Relaxed structures from a DFT study of the reaction Al(CH3)3* → Al(CH3)2* + CH3* on Mo(110) precovered with 5.3 Cl per nm²

They can include metastable forms and reference structures, such as a clean host or a free molecule. Learned potentials proposed many of the starting structures, and made any amorphous part.

A slab (Cl6Mo64), relaxed in rev-vdW-DF2 with the first 32 atoms held:
70
Lattice="10.9074 0 0 -3.6358 10.2836 0 0 0 25" pbc="T T F"
Mo 0 0 6
Mo 2.727 0 6
Mo 5.454 0 6
Mo 8.181 0 6
Mo -0.909 2.571 6
Mo 1.818 2.571 6
Mo 4.545 2.571 6
Mo 7.272 2.571 6
Mo -1.818 5.142 6
Mo 0.909 5.142 6
Mo 3.636 5.142 6
Mo 6.363 5.142 6
Mo -2.727 7.713 6
Mo 0 7.713 6
Mo 2.727 7.713 6
Mo 5.454 7.713 6
Mo 0.909 1.285 8.226
Mo 3.636 1.285 8.226
Mo 6.363 1.285 8.226
Mo 9.089 1.285 8.226
Mo 0 3.856 8.226
Mo 2.727 3.856 8.226
Mo 5.454 3.856 8.226
Mo 8.181 3.856 8.226
Mo -0.909 6.427 8.226
Mo 1.818 6.427 8.226
Mo 4.545 6.427 8.226
Mo 7.272 6.427 8.226
Mo -1.818 8.998 8.226
Mo 0.909 8.998 8.226
Mo 3.636 8.998 8.226
Mo 6.363 8.998 8.226
Mo 2.709 0.013 10.435
Mo 0.929 5.141 10.438
Mo 3.667 5.145 10.445
Mo 6.345 5.154 10.436
Mo 2.732 7.709 10.44
Mo 5.461 7.682 10.445
Mo 4.552 10.265 10.437
Mo 0 0.003 10.476
Mo 5.443 0.008 10.469
Mo -0.888 2.556 10.539
Mo 1.814 2.571 10.477
Mo 4.543 2.567 10.462
Mo 7.269 2.563 10.48
Mo -1.812 5.147 10.479
Mo -2.724 7.715 10.462
Mo -0.01 7.72 10.469
Mo 8.095 3.917 12.54
Mo 6.477 1.208 12.628
Mo 3.684 1.259 12.645
Mo 2.686 3.878 12.56
Mo -0.797 6.346 12.627
Mo 1.821 6.431 12.583
Mo 4.492 6.465 12.593
Mo -1.777 8.961 12.645
Mo 0.915 8.994 12.573
Mo 3.634 8.995 12.583
Mo 6.329 9.03 12.56
Mo 1.077 1.166 12.717
Mo 5.426 3.846 12.705
Mo 7.272 6.454 12.705
Mo 9.039 1.318 12.767
Mo -0.048 3.892 12.768
Cl 10.404 0.156 14.574
Cl 5.196 2.054 14.573
Cl 1.503 2.997 14.575
Cl 9.156 3.166 14.595
Cl 5.667 5.635 14.579
Cl -2.021 7.273 14.573
